AlNi2Ta [Fm-3m] by v2-sregTM → DOS within ~0.2 eV of EF 0.571 states/eV per atom, mean Fermi velocity ⟨vF⟩ 3.655 10⁵ m/s
CaNiSn3 [I4mm] by r2SCAN+SOC → DOS within ~0.2 eV of EF 0.301 states/eV per atom
CrIr5 [Cmmm], keeping the CrCu5 lattice by r²SCAN → DOS within ~0.2 eV of EF 0.721 states/eV per atom
NiRu3Sc2 [R-3m] by optB88-vdW → DOS within ~0.2 eV of EF 0.716 states/eV per atom
MoN2WZr [Cc] by GGA-PBEsol → DOS within ~0.2 eV of EF 0.439 states/eV per atom, isotropic shear modulus μ (Hill approximation) 133.5 GPa, Young's modulus E in the Hill approximation 349.0 GPa, Voigt-Reuss-Hill Poisson ratio ν_VRH 0.307, polycrystalline longitudinal elastic wave velocity vl 6.590 km s⁻¹, transverse sound velocity vt of the polycrystalline aggregate 3.477 km s⁻¹
Au2Pt3 [P-3m1] by mBEEF → DOS within ~0.2 eV of EF 0.861 states/eV per atom
EuScZn4 [Pmmm] by r²SCAN → DOS within ~0.2 eV of EF 0.776 states/eV per atom, spin polarization near EF 38.73 %, isotropic shear modulus μ (Hill approximation) 33.83 GPa, Young's modulus E in the Hill approximation 85.38 GPa, maximum local spin moment 6.843 Bohr magnetons, Voigt-Reuss-Hill Poisson ratio ν_VRH 0.262
MnTe4Ti [P-3m1] by MN15-L → DOS within ~0.2 eV of EF 0.433 states/eV per atom, spin polarization near EF 76.61 %, maximum local spin moment 4.143 Bohr magnetons
CNbSnTa [P-3m1], keeping the VNbCSn lattice by GGA-PBEsol → DOS within ~0.2 eV of EF 0.386 states/eV per atom
CdGaSn2 [P4/mmm], keeping the InGaSn2 lattice by optPBE-vdW (remark: doubtful) → DOS within ~0.2 eV of EF 0.525 states/eV per atom, mean Fermi velocity ⟨vF⟩ 10.22 10⁵ m/s
Co4Ni [Immm] by WC → DOS within ~0.2 eV of EF 1.143 states/eV per atom, spin polarization near EF -73.05 %, maximum local spin moment 1.709 Bohr magnetons
AuPtSr2 [P4/mmm] by TM → DOS within ~0.2 eV of EF 0.469 states/eV per atom, mean Fermi velocity ⟨vF⟩ 6.057 10⁵ m/s
GaO3V [R-3], keeping the VAlO3 lattice by r²SCAN → DOS within ~0.2 eV of EF 0.185 states/eV per atom, spin polarization near EF 100 %, maximum local spin moment 1.587 Bohr magnetons
AuRbS [P-6m2], keeping the RbAgS lattice by SCAN+rVV10 → DOS within ~0.2 eV of EF 0.062 states/eV per atom
Mo5W3 [P4/mmm] by HSE → DOS within ~0.2 eV of EF 0.384 states/eV per atom
CaLuZn4 [F-43m] by HSE → DOS within ~0.2 eV of EF 0.327 states/eV per atom
CSiSn6 [P3m1], -0.75% isotropic strain within the (0001) plane by DFT-LDA → DOS within ~0.2 eV of EF 0.291 states/eV per atom
V2Pt [Fmmm], on the lattice of V2Ni by r²SCAN → DOS within ~0.2 eV of EF 0.853 states/eV per atom, mean Fermi velocity ⟨vF⟩ 3.824 10⁵ m/s
ScGa3Al2 [P-3m1], on the lattice of YGa3Al2 by LDA+SOC → DOS within ~0.2 eV of EF 0.243 states/eV per atom
Ge2MoNb [Imm2] by DFT-LDA → DOS within ~0.2 eV of EF 0.665 states/eV per atom, mean Fermi velocity ⟨vF⟩ 2.973 10⁵ m/s
Cu2LaMg [P6_3/mmc] by GGA-PBEsol → DOS within ~0.2 eV of EF 0.801 states/eV per atom
ZrTaSnS6 [P3m1], at 2 GPa by rVV10 → DOS within ~0.2 eV of EF 0.299 states/eV per atom
C2Ge2Pb3Sn [Pmm2], +1.6% equibiaxial strain in (001), other strain components zero by GGA-PBEsol → DOS within ~0.2 eV of EF 0.293 states/eV per atom, elastic strain energy 5.135 meV atom⁻¹, average in-plane stress (tensile positive) 2.071 GPa
La2P2PdPt [P-6m2] by LDA (VWN) → DOS within ~0.2 eV of EF 0.353 states/eV per atom